DFT-PBEsol run on Pb6S5Se in P-3m1, trigonal finished: volume per atom = 26.1 A^3/atom
EAM (force field) run on Mo3Ni2 in C2/m, monoclinic finished: volume per atom = 14.3 A^3/atom
DFT-PBEsol run on RuPb2 in P42/mnm, (100) surface, 13.5 Å film finished: surface energy = 1.04 J/m2
DFT (r2SCAN) run on SnGe4SeTe4 in R3m, rhombohedral, (11-20) slab, 6.3 Å thick layer finished: surface energy = 0.37 J/m2
HSE06@PBE run on SnSSe in P63mc, hexagonal finished: theoretical direct band gap = 1.578 eV
DFT-PBE run on CdHgZn3S5 in R3m, rhombohedral, (11-20) slab, 5.9 Å thick layer finished: valence band maximum below the vacuum level = 6.01 eV
DFT-PBE run on zinc-blende CdSe in F-43m, (110) surface, 8.6 Å film finished: electron affinity = 4.39 eV [observed: CdSe (hexagonal, P63mc): electron affinity 4.95 eV]
DFT (LDA) run on In2Ga2AlAs5 in R3m, rhombohedral, (11-20) slab, 8.4 Å thick layer finished: valence band maximum below the vacuum level = 5.20 eV